Calculated properties

compound & space group & case & functional & remark & result \\
\hline
Th3AsN3 & R3m & C on N's site & a hydrogen-like model (on r2SCAN+rVV10's band mass) & a hydrogen-like estimate & defect acceptor level above the valence band edge 0.01 eV; ionization energy of the deepest defect level, measured from the nearer band edge 0.01 eV \\
Y$_4$Zn$_3$In & #166 & (01$\bar{1}$5) slab & r2SCAN & - & work function 3.48 eV \\
NiMn$_2$N$_2$ & #139 & (001) slab & r2SCAN & on (001), next to Mn and N & DFT-r2SCAN reaction barrier for H$_2$ dissociation starting from the free molecule and clean surface 1.094 eV; E$_{ads}$(dissociated H$_2$, adjacent fragments, r2SCAN) 0.76 eV; E$_{TS}$ for H$_2$ dissociation in r2SCAN 1.09 eV \\
FeCo2 & P4/mmm & (110) surface & RPBE & - & RPBE adsorption energy of COOH -0.68 eV; RPBE adsorption energy of HCOO -1.34 eV; RPBE adsorption energy difference (COOH minus HCOO) 0.662 eV \\
Ta$_3$Ga$_2$ & #127 & - & r2SCAN & - & shear modulus G 120 GPa; Young modulus 301 GPa \\
Cu2Al2TeSe3 & C2 & (001) surface & r2SCAN & - & surface energy 0.42 J m-2 \\
Ga8As7N & F-43m & - & r2SCAN & - & formation energy of the most stable exchange antisite pair 2.10 eV \\
Ga$_4$SnO$_8$ & #12 & - & HSE06 & - & computed smallest valence-to-conduction band separation at the same k-point 4.09 eV \\